Compound & Space group & System & Theory & Remark & Result & measured \\
\hline
L12 TiPd$_{3}$ & - & - & PBE & doubtful & DOS within ~0.2 eV of E$_{F}$ 0.327 states/eV per atom & - \\
ZrTiSi2 & Pmn21 & neutral Zr-on-Ti antisite, 32-atom cell & PBEsol & - & DOS within ~0.4 eV of E$_{F}$ 0.354 states/eV per atom & - \\
PtCu2 & P21/m & (001) surface, 12.8 Å film & PBEsol & - & DOS within ~0.2 eV of E$_{F}$ 0.450 states/eV per atom & - \\
HfTiSi$_{2}$(010) & P2$_{1}$/m & 7.4 Å thick layer & PBEsol & doubtful: it includes the strain energy of another functional's geometry & γ$_{surf}$ 2.09 J/m² & - \\
TaNb3O8 & Pmmm & - & LAK & - & DOS within ~0.4 eV of E$_{F}$ 0.406 states/eV per atom & - \\
WTiMo2Te8 & Pm & sheet, 1 layer & PBE+D3(BJ) & - & formation energy -0.20 eV per atom & - \\
Si$_{6}$GeC$_{5}$ & P31m & $\mathrm{Bi_{Si}}$ (site 2 of 3), 16.7% Bi doping & PBE & - & computed largest eigenvalue gap in the neighborhood of the Fermi level 0.522 eV; computed highest occupied to lowest unoccupied eigenvalue gap 0.000 eV & - \\
TiSi & Cmmm & - & vdW-DF-cx & doubtful: it includes the strain energy of another functional's geometry & formation energy -0.60 eV per atom & TiSi (Pnma): formation enthalpy = -164.6 kJ/mol (298 K) \\
WSnTe$_{4}$ & Imma & - & LAK & - & DOS within ~0.4 eV of E$_{F}$ 0.462 states/eV per atom & - \\
CaLaAlO$_{4}$ & I4mm & neutral $\mathrm{V_{Ca}}$, 35-atom supercell & PBEsol & doubtful: the moment doesn't fit the electron count, so bands are partly filled on this k-mesh & total magnetic moment per cell 1.112 μ_B; maximum spin magnetic moment on a single atom 0.132 μ_B & - \\
Ge$_{4}$SeS$_{3}$ & - & two-dimensional structure & LDA & - & electron affinity (EA) 3.50 eV & - \\
AlB$_{3}$N$_{4}$ & - & two-dimensional structure & PBEsol & - & electron affinity (EA) 1.27 eV & - \\
beryllium dichloride & P-3m1 & two-dimensional structure, 2 monolayers & r2SCAN+D3(BJ) & - & mean nearest-neighbour (NN) spacing 2.252 angstrom & - \\
Bi2InSbTe6 & Cm & - & PET-OMat-S+D3(BJ) (machine-learned potential) & - & lowest Γ-point phonon frequency excluding acoustic modes (imaginary reported as negative) 33.93 cm^-1 & - \\
MgSn$_{3}$O$_{4}$ & I4mm & neutral $\mathrm{V_{O}}$, supercell size: 32 atoms, reference: pure elements & r2SCAN+rVV10 & doubtful: it includes the strain energy of another functional's geometry & formation energy 4.92 eV & - \\
In$_{2}$GaAl$_{3}$Sb$_{2}$As$_{4}$ & Cm & - & PBEsol & - & hole effective mass (harmonic mean over directions) 0.092 m_e; excess enthalpy over a mechanical mixture of Cm In$_{2}$GaAl$_{3}$Sb$_{6}$ and Cm In$_{2}$GaAl$_{3}$As$_{6}$ 10.31 meV atom⁻¹ & - \\
In$_{3}$Al$_{3}$PAs$_{5}$ & Pmm2 & neutral $\mathrm{V_{As}}$ (site 3 of 5), supercell size: 24 atoms, reference: pure elements & PBE+D3 & doubtful: it includes the strain energy of another functional's geometry & formation energy 2.31 eV & - \\
MgPbI$_{4}$ & P-3m1 & neutral $\mathrm{V_{I}}$ (next to 3 Pb), 24-atom supercell & LDA & - & total magnetic moment per cell 0.997 μ_B; maximum spin magnetic moment on a single atom 0.226 μ_B & - \\
TaWN$_{2}$(11-20) & P-6m2 & 4.4 Å thick layer & PBE & - & work function 4.04 eV & - \\
AgCuAl$_{2}$ & - & (110)-oriented film, ≈8 Å thick, Ag → Ni substitution at the outermost Ag sites & PBEsol & - & work function 3.82 eV & - \\
As$_{4}$P$_{3}$I$_{3}$ & Cm & two-dimensional structure, 4 monolayers & PBE+D3(BJ) & - & mean nearest-neighbour (NN) spacing 2.463 angstrom; out-of-plane distance between the outermost atoms 27.18 angstrom; mean interlayer d-spacing 7.152 angstrom & - \\
WMoTe$_{4}$ & Pmn2$_{1}$ & - & PBE+D3(BJ) & - & formation energy -0.18 eV per atom & - \\
Ga2AlP2As & Cm & neutral P-on-As antisite, 36-atom cell, from the pure elements & PET-OMAD-S+D3(BJ) (machine-learned potential) & - & formation energy -0.23 eV & - \\
B2 ruthenium monoaluminide(110) & Pm-3m & 6.3 Å thick layer & AM05 & - & γ$_{surf}$ 2.62 J/m² & - \\